Computed values

When GaN, layered hexagonal, buckling suppressed by constraint, cation-site dopants Ca (16.7%) and Hf (16.7%) (σ = 0, single SQS configuration, Ga32Ca8Hf8N48) is calculated with DFT-LDA (remark: not checked against measurements), the cell length a is 3.471 Å and the c-axis lattice parameter is 4.600 Å.

When wurtzite AlN with Mg on 12.5% of the cation sites and Hf on 12.5% of the cation sites, with the dopants filling adjacent basal planes in turn (stress-free, Al36Mg6Hf6N48 cell) is calculated with HSE06 hybrid DFT (remark: not checked against measurements), the cell length a is 3.180 Å and the c-axis lattice parameter is 5.120 Å.